DFT results

| compound | symmetry | system | theory | density of states within about 0.2 eV of the Fermi energy [states/eV per atom] |
|---|---|---|---|---|
| (001) Mg5Rh6Cu surface | Immm, orthorhombic | film thickness 13.0 Å | HSE12 | 0.509 |
| (100) Sc5CO5 surface | C2/m, monoclinic | film thickness 4.7 Å | AM05 | 0.223 |